Simulation summary

Pd on the Cu sublattice at the Σ5 (310)[001] symmetric tilt GB of θ-phase CuAl2, one impurity atom per 0.91 nm²; DFT-r2SCAN (remark: not checked against measurements); segregation energy at the most stable site, relative to a substitutional site in bulk CuAl2 (negative = favorable segregation) -0.06 eV